{"compound": "cleavage of hydrogen from surface-bound NbH3, with NbH2 and H both staying adsorbed, on NbSi2(10-12) terminated by silicon", "method": "rev-vdW-DF2", "remark": "this method puts whole depositions too far uphill; the surface itself rearranges", "surface reaction energy ΔE, each adsorbate in its own cell [eV]": -0.33}
{"compound": "amorphous TiO2 film surface with an areal OH density of 4.1/nm²", "system": "reaction Ru(EtCp)(NC4H4) → RuC11H13N(H)* (in which the surface's O-H bond parts, with what it took from the surface in brackets; Ru(EtCp)(NC4H4) = (ethylcyclopentadienyl)(pyrrolyl)ruthenium), simulation cell cross-section 1.46 nm²", "method": "ωB97M-V//r²SCAN+rVV10", "remark": "not checked against measurements; one patch of a glass that a learned potential made", "ΔE_rxn (separated reactants → adsorbed products) [eV]": -1.78}
{"compound": "reaction CNH* → NH* + C* on Si-terminated TiSi(210) (axes b < c < a)", "method": "RPBE//rev-vdW-DF2", "remark": "not checked against measurements; the surface itself rearranges", "surface reaction energy ΔE, each adsorbate in its own cell [eV]": -0.36}
{"compound": "cleavage of hydrogen from surface-bound CH3CH2CH3, with CH3CHCH3 and H both staying adsorbed, on NiSi2(111) terminated by silicon", "method": "rev-vdW-DF2", "remark": "not checked against measurements", "surface reaction energy ΔE, each adsorbate in its own cell [eV]": -0.37}
{"compound": "the reaction CH2C(C)C(C)CH2* → 2 CH2CC* on Ru(10-15)", "method": "r²SCAN+rVV10//rev-vdW-DF2", "remark": "not checked against measurements", "surface reaction energy ΔE, each adsorbate in its own cell [eV]": -0.59}
{"compound": "CH3CHCH2* dissociation to CH2CHCH2* + H* on Si-terminated IrSi(011) (cell axes ordered b < a < c)", "method": "optB88-vdW//rev-vdW-DF2", "remark": "not checked against measurements", "surface reaction energy ΔE, each adsorbate in its own cell [eV]": -0.06}
{"compound": "*CH2CHCHCH2 → *CH2CHCHCH + *H on t-MoSi2(112) (tetragonal phase, Si-terminated)", "method": "optB88-vdW//rev-vdW-DF2", "remark": "not checked against measurements", "surface reaction energy ΔE, each adsorbate in its own cell [eV]": 0.27}
{"compound": "elementary step CCHCH(O)CHC* + * → CCHCHCHC* + O* on Ir(111)", "method": "RPBE//rev-vdW-DF2", "remark": "not checked against measurements", "surface reaction energy ΔE, each adsorbate in its own cell [eV]": -0.76}
{"compound": "cleavage of fluorine from surface-bound SiF2I, with SiFI and F both staying adsorbed, on TaSi2(10-12) terminated by silicon", "method": "optB88-vdW//rev-vdW-DF2", "remark": "not checked against measurements", "surface reaction energy ΔE, each adsorbate in its own cell [eV]": 0.50}
{"compound": "surface reaction CH2CHCH2(ads) + O(ads) → CH2CHCH(ads) + OH(ads) on Rh(111)", "method": "RPBE//rev-vdW-DF2", "remark": "not checked against measurements", "surface reaction energy ΔE, each adsorbate in its own cell [eV]": 0.49}
{"compound": "reaction Co(tmeda)* → Co* + tmeda* on Co(0001)", "system": "tmeda: tetramethylethylenediamine", "method": "optB88-vdW//rev-vdW-DF2", "remark": "this method puts whole depositions too far uphill", "surface reaction energy ΔE, each adsorbate in its own cell [eV]": 0.81}
{"compound": "otherwise bare Si(001)-2×1 surface with rebonded SB-type steps", "system": "reaction H* + H* → H2(g) (recombinative desorption) at the two atoms of the upper terrace's last dimer (Si-H and Ge-H), periodic surface cell, 4.73 nm²", "method": "HSE06-D3(BJ)//r²SCAN+rVV10", "remark": "not checked against measurements; a structure isn't fully relaxed; its electronic state is in doubt; the steps were kept buckled, though a level form with spins is lower in some methods", "surface reaction energy excluding product desorption [eV]": 1.74}